{"compound": "Er₃GaS₆", "space_group": "#36", "method": "r2SCAN meta-GGA", "electronic permittivity": 6.02, "lowest optical vibration at Γ [cm⁻¹]": 69, "highest vibration at Γ, with the longitudinal shift [cm⁻¹]": 387, "mean frequency of the polar vibrations [cm⁻¹]": 171}
{"compound": "Li3Pd2Ga3", "space_group": "R3m", "method": "r2SCAN meta-GGA", "density [g/cm³]": 6.55, "energy above competing phases [meV/atom]": 7, "cohesive energy [eV/atom]": 3.25, "states at Fermi level [per eV per atom]": 0.30}